tetragonal AgMg2AlTe4 (#121) / r²SCAN with the gap of HSE06, with independent particles / largest principal static electronic refractive index n(0): 2.47 / Wemple–DiDomenico oscillator energy: 5.3 eV
Cu2MgSiS4 (Pmn21) / r²SCAN+rVV10 with the gap of HSE06, with independent particles / largest principal static electronic refractive index n(0): 2.42 / Wemple–DiDomenico oscillator energy: 6.5 eV